Calculated properties

With r2SCAN+rVV10, we obtain for MoBS3 in P-3m1, no. 164 a ρ of 4.02 g/cc and a cohesion energy of 5.08 eV/atom. Calculations on rock-salt LaSb(100) surface in Fm-3m, no. 225 with r2SCAN+rVV10 yield a vacuum work function of 3.92 eV. Calculations on InP with 2.3×10¹³ cm⁻³ Mg at +0.6% strain with effective-mass theory with HSE06 parameters and dopant level (remark: the next with an even envelope) yield a splitting ΔE to the next level of 23.1 meV. Calculations on Au/Pd(100) (ε = +2%, T = 325 K, F = 0.001 ML/s) with PBE yield an activation energy for terrace diffusion of 0.633 eV. With PBE, we obtain for the NC-Si(O)-O-Si-H dimer structure a strain and steric energy of 0.99 eV per dimer and an ionization energy of 7.10 eV. Calculations on Pd2CsP2(103) surface in I4/mmm, no. 139 with r2SCAN+rVV10 yield an E_surf of 0.60 J/m². Calculations on GaRuAc2(001) surface in Pmmn, no. 59 with r2SCAN+rVV10 yield an E_surf of 0.67 J/m². Calculations on InOBr in P4/nmm, no. 129 with HSE06 yield a theoretical minimum direct band gap of 2.19 eV. Calculations on LaClF2 in Cmcm, no. 63 with r2SCAN yield a net magnetic moment μ of 0.00 μB per atom. With r2SCAN+rVV10, we obtain for the (103) surface of CdI in I4/mmm (remark: perhaps lowered by a distortion) an E_surf of 0.18 J/m². Calculations on the (10-11) surface of PtB in P63/mmc with r2SCAN+rVV10 yield an E_surf of 0.65 J/m². Calculations on Pd2Hf2Na in I4/mmm, no. 139 (NSP calculation) with r2SCAN yield a ρ of 9.83 g/cc, a cohesion energy of 4.83 eV/atom and a D(E_F) of 0.47 per eV per atom. With PBE, we obtain for OsLi in P4/nmm, no. 129 a net magnetic moment μ of 0.00 μB per atom. With r2SCAN, we obtain for Cu2CeSrO4 in C2/c, no. 15 a ρ of 5.08 g/cc, an energy relative to competing phases of 33 meV/atom and a cohesion energy of 5.45 eV/atom. With r2SCAN, we obtain for the (110) surface of Li2PdSb in Fm-3m an E_surf of 0.56 J/m². With r2SCAN, we obtain for AlInO3 in R3c, no. 161 a net magnetic moment μ of 0.00 μB per atom. Calculations on ZrNi2P2 in I4/mmm with r2SCAN yield a volume of 12.9 Å^3/atom. Calculations on Th2Ge2Te in I4/mmm, no. 139 with r2SCAN+rVV10 yield an E_form of -0.88 eV/atom. Calculations on MoTi4SiSb2(100) surface in I4/mcm, no. 140 with r2SCAN yield a vacuum work function of 4.11 eV. With PBE, we obtain for Pt2CsGe2 in I4/mmm, no. 139 a ρ of 8.50 g/cc, an energy relative to competing phases of -48 meV/atom, a cohesion energy of 4.30 eV/atom and a D(E_F) of 0.62 per eV per atom. With r2SCAN+rVV10, we obtain for HfZrSe in P4/nmm a theoretical VBM–CBM gap of 0.00 eV. With the free ion's multiplets, we obtain for Al4Gd2La in Immm, no. 71 an effective magnetic moment of the free f ion at room temperature of 7.9 Bohr magnetons. With r2SCAN ΔSCF with a full core hole, we obtain for a surface with F–Si(O)(O)–O–Si–SH dimers at an applied strain of −1.5% an O 1s core-level shift of -0.37 eV and a ΔBE(Si 2p, right atom) of 1.44 eV. Calculations on SnGaO3Cl in R-3, no. 148 with r2SCAN+rVV10 yield a ρ of 3.80 g/cc, an energy relative to competing phases of 110 meV/atom and a cohesion energy of 4.49 eV/atom. Calculations on Ag2BiTaO6 in R-3 with r2SCAN+rVV10 yield a ρ of 9.27 g/cc and a cohesion energy of 4.89 eV/atom. With PBE, we obtain for Ru3Pa(111) surface in Pm-3m, no. 221 an E_surf of 1.93 J/m². Calculations on PtLi2Sb(110) surface in F-43m, no. 216 with r2SCAN+rVV10 yield a vacuum work function of 4.15 eV. Calculations on HfLi8O6 in R-3, no. 148 with r2SCAN yield a ρ of 4.17 g/cc, an energy relative to competing phases of -1 meV/atom and a cohesion energy of 4.80 eV/atom. With HSE06, we obtain for BeZnS2 in R3m, no. 160 a theoretical VBM–CBM gap of 3.86 eV. Calculations on GaAs, doped with 10^17.55 cm⁻³ Mg, grown at 700 °C with anion share 0.5 with HSE (33% exact exchange) defect energies in mass action (remark: an upper limit) yield a compensating charge density (log10 of the value in cm⁻³) of 12. Calculations on the (10-10) surface of CaRu2Be3 in P6/mmm with r2SCAN yield a vacuum work function of 2.54 eV. With r2SCAN, we obtain for WTh3N6 in R-3m, no. 166 a ρ of 10.49 g/cc, an energy relative to competing phases of 662 meV/atom, a cohesion energy of 6.45 eV/atom and a D(E_F) of 0.45 per eV per atom.